With SevenNet-l3i5 (machine-learned potential), we obtain for W2Mo5C7 (P-6m2) a heat of formation of -0.20 eV/atom.